[PBE] L12 Au3Ni (Pm-3m), at 6 GPa (remark: doubtful): DOS within ~0.2 eV of EF = 0.605 states/eV per atom
[PBEsol] C1 N1 Nb1 Ta1 (No. 156), +2.4% biaxial strain in the (11-20) plane: DOS within ~0.2 eV of EF = 0.598 states/eV per atom, strain energy = 14.89 meV per atom, average in-plane normal stress (+ tensile, − compressive) = 7.841 GPa
[revPBE] Se5 V2 (No. 139), at 6 GPa (remark: doubtful: the k-mesh, or the interpolation on it, may be too coarse): DOS within ~0.2 eV of EF = 0.742 states/eV per atom
[r2SCAN] N3 Ti1 V1 Zr1 (No. 156), +0.8% uniaxial strain along [1-100]: DOS within ~0.2 eV of EF = 0.505 states/eV per atom, strain energy = 0.710 meV per atom, applied uniaxial stress (σ > 0 for tension) = 2.938 GPa
[PBEsol] Cu3 Ir1 (No. 65): DOS within ~0.2 eV of EF = 0.547 states/eV per atom, mean Fermi velocity ⟨vF⟩ = 5.150 10⁵ m/s
[PBEsol] InTaSe4 (P2/m): DOS within ~0.2 eV of EF = 0.258 states/eV per atom
[PBE] Zn3As2 (zinc arsenide) (No. 224), at 4 GPa (remark: doubtful): DOS within ~0.2 eV of EF = 0.163 states/eV per atom
[r2SCAN] hcp Au (P63/mmc): DOS within ~0.2 eV of EF = 0.285 states/eV per atom, mean Fermi velocity ⟨vF⟩ = 13.68 10⁵ m/s
[r2SCAN] As4 Cr3 Ru1 (No. 10): DOS within ~0.2 eV of EF = 0.437 states/eV per atom, spin polarization P close to the Fermi level = 40.40 %, maximum spin magnetic moment on a single atom = 2.815 μ_B
[r2SCAN] Hf1 N5 Ti2 V2 (No. 71), +1.5% shear strain between [100] and [001]: DOS within ~0.2 eV of EF = 0.626 states/eV per atom
[WC] LaB6 (Pm-3m), +1.5% uniaxial strain along [001]: DOS within ~0.2 eV of EF = 0.136 states/eV per atom
[PBE] L12 Pd3Fe (Pm-3m), +2.4% biaxial strain in the (001) plane, other dimensions held: DOS within ~0.2 eV of EF = 0.855 states/eV per atom, mean Fermi velocity ⟨vF⟩ = 3.065 10⁵ m/s, spin polarization P close to the Fermi level = -47.28 %, maximum spin magnetic moment on a single atom = 3.349 μ_B [experiment: unstrained Pd3Fe (Cu3Au (L1_2) type, ordered, Pm-3m): ordered moment = 3 μB (for Fe, extrapolated to 0 K, neutron diffraction and magnetization)]